Calculated properties

According to HSE03, a S_B center in Ni2B (I4/mcm) (1 out of 8) has an electronic DOS in a window of about ±0.4 eV centered on the Fermi energy of 0.352 states/eV per atom.
According to DFT (PBEsol), the (100) surface of Cu2In2Sb (C2/m) (17.2 Å film) has an average nearest-neighbour interatomic distance of 2.592 Å, an extent of the slab's atomic coordinates along the surface normal of 15.61 Å and a min. internuclear distance of 2.388 Å.
At the HSE06 hybrid DFT level, a Te_Se center in HgZnSSe (P2221) (25% Te-doped) shows a theoretical largest gap near EF of 0.894 eV and a theoretical HOMO-LUMO energy gap ΔEHL of 0.894 eV.
At the r2SCAN meta-GGA level, Pt4NiAu (P4/mmm) shows an electronic DOS in a window of about ±0.4 eV centered on the Fermi energy of 0.884 states/eV per atom, a degree of spin polarisation around EF of -17.82 % and a highest spin magnetic moment among all atomic sites of 1.069 μB.
At the r2SCAN meta-GGA level, Au5BiS4(100) surface (P-1) (thickness t = 12.1 Å) shows an ionisation energy of 5.32 eV.
At the vdW-DF-cx level, Zn6S2Te3Se (P1) shows an effective mass of electrons of 0.11 m_0.
According to r2SCAN meta-GGA, the (110) surface of Heusler TiNi2Ga (Fm-3m) (4.1 Å film) has an E_surf of 1.89 J/m2.
According to r2SCAN meta-GGA, Rh2Ga5 (C2/c) (remark: doubtful: it includes the strain energy of another functional's geometry) has an E_f of -0.49 eV per atom.
According to r2SCAN+D3(BJ), a sheet of HfVSnS6 (Cm) (2 layers thick) has a highest spin magnetic moment among all atomic sites of 1.114 μB.
According to r2SCAN meta-GGA, a P_S center (next to 4 Cd) in ordered Cd0.5Zn0.5S (Pmm2) (1 out of 12) (remark: doubtful: the moment doesn't fit the electron count, so bands are partly filled on this k-mesh) has a net magnetic moment of the simulation cell (spin only) of 0.776 μB and a highest spin magnetic moment among all atomic sites of 0.189 μB.
At the HSE06 hybrid DFT level, the (11-20) surface of TiNb3C2As2 (P3m1) (4.9 Å film) (remark: doubtful: it includes the strain energy of another functional's geometry) shows an E_surf of 2.39 J/m2.
At the BEEF-vdW level, a sheet of VSn2S6 (R-3) (1-layer slab) shows an E_f of -0.46 eV per atom.
According to optB88-vdW, a Ge_Au center in auricupride (AuCu3) (1 out of 8) has an electronic DOS in a window of about ±0.4 eV centered on the Fermi energy of 0.296 states/eV per atom.
At the BLYP level, a (100) film of W5Mo4 (around 9 Å in thickness) shows an electron work function of 3.23 eV.
At the vdW-DF-C09 level, the (100) surface of MgPd5Zn2 (I4/mmm) (4.1 Å film) (remark: doubtful) shows an electron work function of 4.39 eV.
At the DFT (PBEsol) level, Sc2Ti2Sn2N (I4/mmm) shows a mean atomic volume of 17.9 Å³/atom.